Simulation summary

* BaTeS$_{2}$ (Imm2): r2SCAN+rVV10 and r2SCAN largest harvesting figure 4.4 GPa
* Ag$_{2}$In$_{2}$Se$_{3}$S (C2): r2SCAN+rVV10 and r2SCAN largest harvesting figure 1.9 GPa